Computed values

SbOBr (antimony oxybromide) in No. 12
functional: r2SCAN+rVV10
energy separation ΔE to the next valence band: 0.82 eV